First-principles data

* Co(CH3C(O)CHC(CH2)O)(acac)2 adsorbed on Co/Si-terminated CoSi(100), acac: acetylacetonate: rev-vdW-DF2 largest C-O bond length inside the adsorbate 1.41 Å, largest Co-O bond length inside the adsorbate 1.94 Å
* MoO2(acac)/Mo(321) adsorption system, acac: acetylacetonate: rev-vdW-DF2 largest C-O bond length inside the adsorbate 1.41 Å, d_C–H of the adsorbed species 1.15 Å
* Al(C2H5)(acac) adsorbed on Al-terminated θ-CuAl2(001), acac: acetylacetonate: rev-vdW-DF2 largest C-O bond length inside the adsorbate 1.50 Å
* Ru(CCHCHCHCH)(C2H5)(CO)2 (with cyclic CCHCHCHCH) adsorbed on the Ru(10-11) slab: rev-vdW-DF2 (remark: a ligand is bound by another atom than usual; a pose with a barely broken bond is lower; some starts fell apart, so it may be short-lived) largest C-O bond length inside the adsorbate 1.25 Å